Simulation summary

When the elementary step *Al(CH$_3$)$_2$ + *MoO$_2$Br$_2$ → *Al(CH$_3$)$_2$Br + *MoO$_2$Br on the Mo(111) surface is calculated with RPBE//rev-vdW-DF2 (remark: this method puts whole depositions too far uphill), the reaction energy at infinite separation of the adsorbed species is -0.47 eV.
We ran r2SCAN+rVV10 on Gd-doped layered hexagonal Al$_{0.83}$Sc$_{0.17}$N (12.5% of cation sites, layers held flat) (σ = 0, single SQS configuration, Al$_{34}$Sc$_8$Gd$_6$N$_{48}$) (remark: the same calculation in HSE06 missed its lab check; 4f levels left out) and found that its theoretical bandgap energy (counting any defect levels) is 1.91 eV.
When homolytic cleavage of the Ag–S bond in gaseous AgS is calculated with ωB97M-V//ωB97X-D3(BJ) (remark: not checked against measurements), the D_0 is 2.41 eV.
When the reaction [C11H19O2]* + HfCp(NMe2)3 → NMe2* + [C11H19O2]Hf(C5H5)(NMe2)2* (HfCp(NMe2)3 = (cyclopentadienyl)tris(dimethylamido)hafnium) at a full inhibitor layer of 2,2,6,6-tetramethyl-3,5-heptanedione (enol) (bound by Hthd + OH* → C11H19O2* + H2O; 1.7 per nm²) on amorphous HfO$_2$ surface bearing 6.7 OH groups per nm² (in-plane cell area 1.19 nm²) is calculated with optB88-vdW//r2SCAN+rVV10 (remark: not checked against measurements; from a constrained structure, not a true saddle; one patch of a glass that a learned potential made), the E$_{TS}$ relative to the separated reactants is 3.58 eV and the activation barrier from the adsorbed state is 4.60 eV.
We ran B2GP-PLYP-D3(BJ)//ωB97X-D3(BJ) on the gas-phase dissociative ionization e⁻ + MePO3H2 → CH3PO2OH⁺ (rearranged) + H + 2 e⁻ (parent molecule: methylphosphonic acid) (remark: not checked against measurements) and found that its minimum energy thermochemically required for the reaction at 0 K is 12.48 eV.
When a silicon-for-oxygen substitution (SiO) in rutile titania in P4$_2$/mnm is calculated with r2SCAN with HSE06 band edges (remark: a charge may not be stable; a further charge may be stable), the upper limit of the stable charge-state range is 6 e.
When a Ga atom (bonded to 4 O; 2.49 Å from the defect) at interstitial H (charge +1; as a hydroxyl; nearest metals Zn at 2.4 Å, Ga at 2.5 Å, Zn at 2.6 Å, Zn at 2.8 Å and Zn at 2.9 Å) in amorphous In-Ga-Zn oxide (In:Ga:Zn = 1:3:6) is calculated with DFT (r2SCAN) (remark: not checked against measurements; a learned potential made the glass; without the cell's charged background, about 0.2 eV higher per unit of positive charge; with the core hole its sign may differ), the ΔE$_B$(Ga 1s, initial state) with respect to the pristine-film Ga average is 0.03 eV and the Ga 1s BE shift (initial state only, same atom, defective minus pristine) is 0.34 eV.
When a Ga atom (bonded to 4 O; 3.29 Å from the defect) at interstitial H (charge -1; as H on metal; nearest metals Ga at 1.6 Å, Ga at 2.6 Å, Ga at 3.1 Å, Ga at 3.2 Å and Ga at 3.3 Å) in amorphous In-Ga-O with In:Ga = 1:5 is calculated with HSE06 on r2SCAN geometries (remark: such values missed their lab check; a learned potential made the glass; usually not the lowest form at this charge), the ⁷¹Ga quadrupolar coupling constant C_Q is -19.3 MHz.